Computed values

crystal, symmetry, theory, remark, "energy of mixing ΔE_mix (reference states: Ba₂HgAsSb and Ba₂HgBiSb, both in space group P21/m) [meV per atom]"
Ba₄Hg₂BiAsSb₂, "Pm, #6", r2SCAN meta-GGA, doubtful: the cell and its end members may not have kept one structure, 27.70